* a 4-layer stack of BN in Ab Ca Ab Bc stacking, sites lettered from the bottom, anions in capitals: optB86b-vdW (remark: not checked against measurements; this method probably binds layers somewhat too strongly) interlayer binding energy per van der Waals gap 25.34 meV Å⁻²